DFT results

amorphous InGaZnO$_4$ generated with a cooling rate of 270 K/ps, O atom (bonded to 1 In, 1 Ga and 1 Zn at 1.80 to 2.10 Å), defect-free, quenched sample 2; r2SCAN with semicore states (remark: such values missed their lab check; a learned potential made the glass; the sign means little, as η is near 1); nuclear quadrupole coupling constant C_Q of ¹⁷O 4.47 MHz